Compound	Symmetry	Method	Unit cell dimension a [angstrom]	Lattice parameter c [angstrom]
La4CuCrO8	P4/mmm	PBE+U	4.053	12.61